DFT results

Compound; Space group; Case; Method; Remark; Result
a single Ta adatom on Ir(111) under 3% of biaxial compression; -; -; RPBE; the same calculation in r2SCAN+rVV10 missed its lab check on metal adatoms; E_b of the adatom relative to the free atom (negative = bound) -7.062 eV
clean silver (111) surface; -; reaction W(CO)6 → W(CO)5* + CO* (dissociative adsorption), surface cell area 1.15 nm²; RPBE//r²SCAN+rVV10; r2SCAN+rVV10 missed its lab check on barriers; "transition-state energy relative to the adsorbed state 1.95 eV; E_TS relative to separated reactants 2.31 eV; reverse reaction barrier 0.70 eV; overall kinetic barrier (largest cumulative energy climb between any state and a later one) 2.31 eV"
O vacancy with added H near the interface of orthorhombic Hf0.5Zr0.5O2(100) on amorphous SiO2; -; at a depth of 5.9 Å in orthorhombic Hf0.5Zr0.5O2, measured from interface 1; HISS; "one site in one model; the passivant doesn't stay bonded at the defect; a nearby site is lower; a lower state of another sort isn't counted; its depth differs with its charge; not checked against measurements"; binding energy (positive if bound) relative to a free H atom (Fermi level at the VBM of orthorhombic Hf0.5Zr0.5O2) 5.43 eV
pristine GaN (10-10) facet; -; "W atom (in C6O5W; bonded to 6 C, and to Ga of the surface) of reacted W(CO)6 (split into C6O5W (on Ga and N) and O (on Ga)), surface coverage 1.01 nm⁻²"; r²SCAN+rVV10; other products may be lower; "distance from W to its nearest bonded C neighbour 1.95 Å; longest W–C bond 2.24 Å; bond length between adsorbate W and surface Ga 2.90 Å; height along the surface normal, measured from the adsorbate-free slab's topmost heavy atom 2.8 Å"
T-phase (P42/nmc) Hf0.5Zr0.5O2 (101) film with 6 layers of metal ions and vacuum on both sides; -; indexed on a 3.6 × 3.6 × 5.2 Å cell, Hf and Zr in alternate planes, with 2 H2O taken up on each face, doped with 1 Si for Hf per 45 Å² cell, dopants in the middle layers; PBEsol on r²SCAN+rVV10 geometries; not checked against measurements; solution energy with α-cristobalite consumed and monoclinic HfO2 released 0.765 eV per Si
As vacancy near the pseudomorphic In0.5Ga0.5P/GaAs(001) interface; -; 2.1 Å into the GaAs from interface 1, at a site bonded to 4 Ga, Fermi level at the VBM of GaAs, against grey As; HISS; "one site in one model; the defect moves or rebonds away from this site; not converged with the cell's size; not checked against measurements"; formation energy (q = -3) 7.58 eV
a free-standing (101) film of 8 cation layers cut from polar orthorhombic (Pca21) Hf0.5Zr0.5O2; -; polar axis c, Hf and Zr in alternate planes, at +1.5% biaxial strain, with 1 × (OH⁻ added on the positive face and H⁺ added on the negative face) per 38 Å² cell; r²SCAN+rVV10; not checked against measurements; "⟨M–O⟩ bond length of 2-coordinated O at the negative polar (P⁻) termination 1.98 Å; mean Bader charge on O atoms coordinated to 2 cations on the negatively poled surface -1.25 e; ⟨M–O⟩ bond length of 3-coordinated O at the negative polar (P⁻) termination 2.16 Å; mean Bader charge on O atoms coordinated to 3 cations on the negatively poled surface -1.32 e; d_avg(OH–cation) for 2-fold coordination at the negative polar surface 2.24 Å; mean Bader charge on OH bonded to 2 cations at the negative polar face -0.71 e"
amorphous ternary oxide containing indium and gallium in a mole ratio of 1 to 1; -; "In atom (neighbours O at 2.04, 2.07 and 2.20 Å; nearest metal Ga at 3.03 Å; 1.58 Å from the defect) with the most spin in its sphere at an O vacancy with one H 3.2 Å away (charge 0; as H on metal; the missing O was bonded to 1 In and 2 Ga; the metals nearest to the vacant site are In at 1.6 Å, Ga at 2.0 Å, Ga at 2.7 Å, Ga at 3.5 Å and In at 3.7 Å)"; r2SCAN meta-GGA; "a learned potential made the glass; this form is never the stable one in HSE06"; "s-channel spin population in the atom's projector augmented-wave sphere 0.156 electrons; l = 1 projected spin population in the atom's PAW augmentation sphere 0.116 electrons; spin-up minus spin-down d occupation in the atom's PAW sphere -0.004 electrons"
isolated Mn atom adsorbed at the B-type ledge of Pt(111) (triangular microfacet geometry); -; -; RPBE; -; energy at the lower step edge relative to the terrace -0.590 eV
4H-CSi; -; sulfur–carbon complex (S_C–C_Si), 4H polytype, charge 0, on the C site with 4 Si at 1.88 to 1.90 Å and the Si site with 4 C at 1.88 to 1.89 Å, atom: S with 3 Si at 2.13 to 2.14 Å and 1 C at 2.65 Å, part of the defect; r²SCAN ΔSCF; such values missed their lab check, which had only other elements; "S 2p XPS chemical shift vs. S on the C site (q = +2) -1.82 eV; initial-state S 2p binding-energy shift with respect to the S_C defect with charge +2 -1.93 eV; final-state component of the S 2p CLS (vs. S_C with q = +2) 0.11 eV"
MgO (magnesium oxide); Fm-3m; vacancy–nitrogen complex (V_O–N_O), charge 0, spin 1/2, about C2v symmetry, nucleus: O with 6 Mg at 2.09 to 2.13 Å, 2.09 Å from the atom with the most spin, mean of 4 alike; r²SCAN on HSE06 geometries; -; "¹⁷O nuclear quadrupole coupling e²Qq/h -0.57 MHz; spin-up minus spin-down electron count in the atom's Voronoi cell 0.021 electrons"
N2OSi2; Cmc21; fluorine–fluorine complex (F_O–F_O), minimum-energy configuration at every charge state; HSE06 hybrid DFT; "the pair may not be bound; its two charges lie on unlike sites or axes; not checked against measurements"; "Fermi level above E_V at which the stable charge state changes between 0 and -2, for a hydrostatic volume change of -1.5% 4.446 eV; Fermi level above E_V at which the stable charge state changes between 0 and -2, for a hydrostatic volume change of +1.5% 4.495 eV; ε(0/-2) − E_VBM at -2% biaxial (001) strain 4.415 eV; ε(0/-2) − E_VBM at +2% biaxial (001) strain 4.584 eV; (0/-2) charge transition level above the VBM at -1% strain under uniaxial stress along [100] 4.455 eV; (0/-2) charge transition level above the VBM at +1% strain under uniaxial stress along [100] 4.474 eV"
α-cristobalite SiO2(101) surface with 4.9 single silanol groups per nm²; -; "C atom (in C5H14OSbSeSi; bonded to 2 H, O and C) of the adsorbed product of the step O-Sb(OEt)2* + Se(SiMe3)2 → O-Sb(OEt)(Se(SiMe3))* + SiMe3(OEt) (earlier: Sb(OEt)3 binds at O-H and loses OEt as EtOH), surface coverage 0.61 nm⁻²"; r²SCAN ΔSCF on r²SCAN+rVV10 geometries; "not checked against measurements; the product may have lower forms"; initial-state part of the C 1s shift (relative to C bonded to 2 H, O and C in gaseous Sb(OEt)3) 0.70 eV
Si–N bond cleavage by aqueous HF2⁻ in the silicon nitride cluster model SiF3-NHSi(NH2)3; -; microsolvated by 3 extra waters, 1 mol/L etchant, associative route; ωB97M-V/SMD//B3LYP-D4; this method missed its lab check; "ΔE_elec of the adduct intermediate Int3 vs. separated reactants -177.0 kJ mol⁻¹; E_elec rel. to isolated reactants (TS4, Si-N breaking) -124.6 kJ mol⁻¹; electronic energy of the post-reactive complex measured from the reactants at infinite separation -167.1 kJ mol⁻¹"
Cl-terminated Si0.5Ge0.5(100)-(2×1) with one Cl per dimer atom; -; "etch step H(g) → H (on the site's neighbour Si), with none of the surface's bonds parted (the first reaction of H• near the Si-Si back bond of (*Si)2SiCl2; once the site has reacted with 1 Cl2), near the site: one Si that starts bonded to Si at 2.33, Si at 2.35, Si at 2.35 and Ge at 2.41 Å, 1.22 nm² cell"; HSE06-D3(BJ)//r²SCAN+rVV10; "not checked against measurements; includes the strain of a crowded layer; one random arrangement of the alloy"; "reactant adsorption energy (negative if bound) -0.03 eV; relative energy of the product (separated reactants = 0) -0.68 eV"
bare monoclinic ZrO2(-111); -; "C atom (bonded to 3 H and In; C-In 2.16 Å) of intact adsorbed InMe3, coverage 0.75 per nm²"; r²SCAN+rVV10; -; "length of the C–H bond 1.09 Å; height along the surface normal, measured from the adsorbate-free slab's topmost heavy atom 3.3 Å"